A Mg atom (in C5H5Mg; bonded to 5 C, and to 3 Ir of the surface) of reacted MgCp2 (split into C5H5Mg (on Ir) and C5H5 (on Ir)) on clean (111) surface of iridium (surface coverage 0.98 nm⁻²) was studied in r2SCAN+rVV10 (remark: other products may be lower), where its shortest Mg-C bond distance equals 2.33 Å, its largest bond length d(Mg–C) equals 2.34 Å, its closest Mg–Ir contact distance to the surface equals 2.71 Å, its longest adsorbate–surface Mg–Ir bond equals 2.83 Å and its z − z(top heavy atom of the adsorbate-free surface) equals 2.3 Å.

A Mg atom (in C5H5Mg; bonded to 5 C, and to 4 Cu of the surface) of reacted MgCp2 (split into C5H5Mg (on Cu) and C5H5 (on Cu)) on bare Cu(100) (coverage 0.99 per nm²) was studied in r2SCAN+rVV10 (remark: other products may be lower), where its shortest Mg-C bond distance equals 2.34 Å, its largest bond length d(Mg–C) equals 2.35 Å, its closest Mg–Cu contact distance to the surface equals 2.69 Å, its longest adsorbate–surface Mg–Cu bond equals 2.79 Å and its z − z(top heavy atom of the adsorbate-free surface) equals 2.1 Å.